Simulation summary

PET-OMAD-S (machine-learned potential) run on monoclinic Sc₄BBrCl₄ in C2/m, neutral missing Sc atom (VSc) (next to 1 B and 5 Cl), pure-element reservoirs, 30-atom supercell finished: formation energy = 2.08 eV
MACE-MPA-0 (machine-learned potential) run on hexagonal PbO in P6₃mc, Bi replacing Pb (BiPb) (site 2 of 2), 1/16 substitution (remark: doubtful: it includes the strain energy of another functional's geometry) finished: substitution energy = 0.27 eV